DFT results

According to GGA-PBEsol, Ga4NPSb2 (R3m) has a formation energy per atom of 0.03 eV atom⁻¹.